Computed values

Q: What does CCSD(T)//ωB97X-D3(BJ) give for the gas-phase ion-pair formation e⁻ + Si(NH2)(NMe2) → Si(NMe2)⁺ + NH2⁻ + e⁻ (remark: not checked against measurements)?
A: The thermochemical threshold energy at 0 K is 9.86 eV.

Q: What does PBE0-D3(BJ)//ωB97X-D3(BJ) give for the gas-phase dissociative electron attachment e⁻ + MoCl3(OiPr) → MoCl3 + OiPr⁻ (remark: not checked against measurements)?
A: The thermochemical threshold energy at 0 K is 1.71 eV.

Q: What does ωB97M-V//ωB97X-D3(BJ) give for dissociative ionization of gas-phase MoOBr by electron impact to give MoBr⁺ + O + 2e⁻ (remark: not checked against measurements; unsure, as CCSD(T) disagrees)?
A: The thermochemical threshold energy at 0 K is 13.95 eV.

Q: What does PBE0-D3(BJ)//ωB97X-D3(BJ) give for the gas-phase electron-impact dissociative ionization SiF(SH) + e⁻ → SH⁺ + SiF + 2e⁻ (remark: not checked against measurements)?
A: The thermochemical threshold energy at 0 K is 14.08 eV.

Task: estimate the B2GP-PLYP-D3(BJ)//ωB97X-D3(BJ) result for the gas-phase ion-pair formation e⁻ + Co(CO)(NO)(CNMe) → Co(NO)(CNMe)⁻ + CO⁺ + e⁻ (CNMe: methyl isocyanide) (remark: not checked against measurements).
Answer: thermochemical threshold energy at 0 K 14.53 eV

Q: What does PBE0-D3(BJ)//ωB97X-D3(BJ) give for dissociative ionization of gas-phase NbF<sub>5</sub>(CO) by electron impact to give NbF<sub>4</sub>(CO)⁺ + F + 2e⁻ (remark: not checked against measurements)?
A: The thermochemical threshold energy at 0 K is 12.93 eV.

Q: What does B2GP-PLYP-D3(BJ)//ωB97X-D3(BJ) give for the gas-phase dissociative ionization e⁻ + SiH3(OMe) → SiH2(OMe)⁺ + H + 2 e⁻ (remark: not checked against measurements)?
A: The thermochemical threshold energy at 0 K is 10.77 eV.

Task: estimate the B2GP-PLYP-D3(BJ)//ωB97X-D3(BJ) result for the gas-phase dissociative ionization e⁻ + InMeF(dmp) → InMe(dmp)⁺ + F + 2 e⁻ (dmp: 3-dimethylaminopropyl) (remark: not checked against measurements).
Answer: thermochemical threshold energy at 0 K 10.29 eV

Q: What does PBE0-D3(BJ)//ωB97X-D3(BJ) give for the gas-phase dissociative ionization e⁻ + AlF3(py) → AlF2(py) + F⁺ + 2 e⁻ (py: pyridine) (remark: not checked against measurements)?
A: The thermochemical threshold energy at 0 K is 24.30 eV.

Q: What does B2GP-PLYP-D3(BJ)//ωB97X-D3(BJ) give for the gas-phase dissociative ionization e⁻ + POF3 → PF3 + O⁺ + 2 e⁻ (remark: not checked against measurements)?
A: The thermochemical threshold energy at 0 K is 19.15 eV.

Q: What does CCSD(T)//ωB97X-D3(BJ) give for the gas-phase ion-pair formation e⁻ + Si(allyl)Cl3 → SiCl3⁻ + allyl⁺ + e⁻ (remark: not checked against measurements)?
A: The thermochemical threshold energy at 0 K is 8.54 eV.

Q: What does B2GP-PLYP-D3(BJ)//ωB97X-D3(BJ) give for the polar dissociation of an isolated RuCl(CO)<sub>4</sub> molecule to RuCl(CO)<sub>3</sub>⁻ and CO⁺ by electron impact (remark: not checked against measurements)?
A: The thermochemical threshold energy at 0 K is 11.97 eV.